[r²SCAN] AgYbAs (space group P-62m, #189): K_0 = 73 GPa
[r2SCAN+rVV10] Tl2Ag3CsP2 (space group R-3m, #166): K_0 = 36 GPa
[GGA-PBE] HfLuS2 (space group P6_3/mmc, #194): K_0 = 121 GPa
[r2SCAN+rVV10] LiTaOF4 (space group C2/c): K_0 = 46 GPa